At the OFR2 level, As2SO [P-1, No. 2] (remark: doubtful: it includes the strain energy of another functional's geometry) shows a formation energy from the elements of -0.34 eV atom⁻¹.
According to r2SCAN, ordered In0.5Ga0.5F3 [R-3, No. 148] has a volume per atom of 13.0 Å³/atom.
According to GAM, Cs2KMoBrF5 [I4mm, No. 107] (+3% biaxial strain in (001), no Poisson relaxation) has a maximum spin magnetic moment on a single atom of 2.636 Bohr magnetons, an energy relative to the unstrained structure of 5.496 meV per atom and an average of the two in-plane principal stresses (tension taken as positive) of 1.292 GPa.
According to r2SCAN, AcScSO6 [P312, No. 149] (remark: without LO-TO splitting) has a highest-frequency Γ mode without LO–TO splitting of 745 cm⁻¹.
According to r²SCAN+D3(BJ), P3S3O2 [I4/mmm, No. 139] (remark: doubtful: differences from other cells or methods may come from unequal k-meshes, smearings or other settings) has a lowest zone-center optical phonon frequency (negative if imaginary) of -430.4 cm⁻¹.
At the PET-MAD-S 1.6 (machine-learned potential) level, Nb3Mo3Al2C4 [P3m1, No. 156] shows a formation energy from the elements of -0.33 eV atom⁻¹.
According to PBEsol, TaIrCo [P63/mmc, No. 194] has a formation energy from the elements of -0.48 eV atom⁻¹.
At the PBEsol+D3(BJ)-ATM level, In2Al2SbAs3 [P-4m2, No. 115] shows a shear sound speed (polycrystalline) of 2.396 km s⁻¹ and a Debye temperature from elastic wave velocities of 269.0 K.
At the TM level, ScIn5N6 [P3m1, No. 156] (remark: doubtful: the gap is so narrow that the bands may be inverted) shows a directionally averaged hole effective mass (harmonic mean) of 0.175 m₀.
According to WC, Cs2PdTe2 [Immm] has a calculated VBM–CBM gap of 0.71 eV.
At the PET-MAD-S 1.6+D3(BJ) (machine-learned potential) level, Zn4SeSPo2 [I-4, No. 82] shows a formation energy from the elements of -0.57 eV atom⁻¹.
According to r2SCAN, WC-type niobium(III) nitride has a lowest zone-center optical phonon frequency (negative if imaginary) of 520.3 cm⁻¹.